| Formula | Symmetry | Theory | Heat of formation [eV atom⁻¹] |
|---|---|---|---|
| In₄P₂AsSb | P3m1, #156 | DFT-r2SCAN | -0.30 |
| Zr₂CuSn | P4/mmm, #123 | SevenNet-l3i5 (machine-learned potential) | -0.32 |